β-ZrF$_4$(100) bearing one additional ZrF$_4$ unit, reaction Zr(C2H5)* + 3 F* → ZrF3(C2H5)(g) at the added Zr atom (originally bonded to 6 F), 1.54 nm² surface cell by rev-vdW-DF2//r2SCAN+rVV10 (remark: not checked against measurements) -> desorption energy of the etch product 1.65 eV
MnCl$_2$(10$\bar{1}$4) surface, reaction Mn(hfac)* + Cl* → Mn vacancy + MnCl(hfac)(g) at a top Mn atom (originally bonded to 5 Cl), 1.58 nm² surface cell by r2SCAN+rVV10 (remark: not checked against measurements) -> desorption energy of the etch product 2.36 eV
SnF$_4$(001) surface, reaction Sn(CH3)3* + F* → Sn vacancy + SnF(CH3)3(g) at a top Sn atom (originally bonded to 6 F), 1.65 nm² surface cell by RPBE//r2SCAN+rVV10 (remark: not checked against measurements; a state may be metastable) -> desorption energy of the etch product 1.03 eV
(100) ScF$_3$ at the fivefold site, reaction Sc(HCOO)2* + F* → Sc vacancy + ScF(HCOO)2(g) at a top Sc atom (originally bonded to 5 F), 1.62 nm² surface cell by ωB97M-V//r2SCAN+rVV10 (remark: not checked against measurements; a state may be metastable; the vacancy's form may be peculiar to r2SCAN+rVV10) -> desorption energy of the etch product 5.99 eV
HfF$_4$(100) slab with one more HfF$_4$ unit, reaction HfCl4* → HfCl4(g) at the added Hf atom (originally bonded to 6 F), 1.52 nm² surface cell by r2SCAN+rVV10 (remark: not checked against measurements; a state may be metastable) -> desorption energy of the etch product 1.63 eV
CuCl$_2$(001) surface, reaction Cu(NMe3)* + 2 Cl* → Cu vacancy + CuCl2(NMe3)(g) at a top Cu atom (originally bonded to 4 Cl), 1.67 nm² surface cell by r2SCAN+rVV10 (remark: not checked against measurements; a lower magnetic state may exist; a state may be metastable) -> desorption energy of the etch product 2.42 eV
MgF$_2$(110) surface, reaction Mg* + 2 F* → Mg vacancy + MgF2(g) at a top Mg atom (originally bonded to 5 F), 1.58 nm² surface cell by HSE06-D3(BJ)//r2SCAN+rVV10 (remark: not checked against measurements) -> desorption energy of the etch product 5.95 eV
α-AlF3(01-12) at its fivefold site, reaction Al(NMe2)* + 2 F* → Al vacancy + AlF2(NMe2)(g) at a top Al atom (originally bonded to 5 F), 1.92 nm² cell by HSE06-D3(BJ)//r2SCAN+rVV10 (remark: not checked against measurements; a state may be metastable) -> desorption energy of the etch product 4.84 eV
LaF3(0001), reaction La(DME)* + 3 F* → La vacancy + LaF3(DME)(g) (DME = 1,2-dimethoxyethane) at a top La atom (originally bonded to 9 F), 1.33 nm² cell by RPBE//r2SCAN+rVV10 (remark: not checked against measurements) -> desorption energy of the etch product 1.96 eV
β-PbF$_2$(111) surface, reaction Pb(hfac)* + F* → Pb vacancy + PbF(hfac)(g) at a top Pb atom (originally bonded to 7 F), 1.35 nm² surface cell by RPBE//r2SCAN+rVV10 (remark: not checked against measurements; the vacancy's form may be peculiar to r2SCAN+rVV10) -> desorption energy of the etch product 1.31 eV
HfF4(100), reaction Hf(SCH3)3* + F* → Hf vacancy + HfF(SCH3)3(g) at a top Hf atom (originally bonded to 6 F), 1.52 nm² cell by HSE06-D3(BJ)//r2SCAN+rVV10 (remark: not checked against measurements; a state may be metastable) -> desorption energy of the etch product 3.92 eV
amorphous HfOF2, reaction HfCl* + 3 F* → Hf vacancy + HfF3Cl(g) at a top Hf atom (originally bonded to 6 F), 1.39 nm² cell by RPBE//r2SCAN+rVV10 (remark: not checked against measurements; one site of one small amorphous model) -> desorption energy of the etch product 0.67 eV
chlorinated monoclinic HfO2(-111), with 9.2 Cl per nm², reaction Hf(Me2amd)2* + 2 Cl* → Hf vacancy + HfCl2(Me2amd)2(g) (Me2amd = N,N'-dimethylacetamidinate) at a top Hf atom (originally bonded to 4 O and 3 Cl), 1.31 nm² cell by HSE06-D3(BJ)//r2SCAN+rVV10 (remark: not checked against measurements; includes the strain of a crowded layer; may include a rearrangement of the surface) -> desorption energy of the etch product 2.37 eV
fluorine-passivated β-Ga$_2$O$_3$(010) with 11.6 fluorine atoms per nm², reaction Ga(HCOO)2* + F* → Ga vacancy + GaF(HCOO)2(g) at a top Ga atom (originally bonded to 3 F and 2 O), 1.37 nm² surface cell by ωB97M-V//r2SCAN+rVV10 (remark: not checked against measurements; the surface is metastable, as it has a lower form) -> desorption energy of the etch product 5.91 eV
fluorinated ZnO(10$\bar{1}$0) in the wurtzite structure, 11.9×10¹⁴ F/cm², reaction ZnBr2* → Zn vacancy + ZnBr2(g) at a top Zn atom (originally bonded to 4 F and 1 O), 1.34 nm² surface cell by HSE06-D3(BJ)//r2SCAN+rVV10 (remark: not checked against measurements; a state may be metastable; the surface is metastable, as it has a lower form) -> desorption energy of the etch product 2.40 eV
Mo(110) (one adatom), reaction Mo(hfac)* → Mo(hfac)(g) at the added Mo atom (originally bonded to 4 Mo), 1.75 nm² surface cell by rev-vdW-DF2//r2SCAN+rVV10 (remark: not checked against measurements; a state may be metastable) -> desorption energy of the etch product 6.91 eV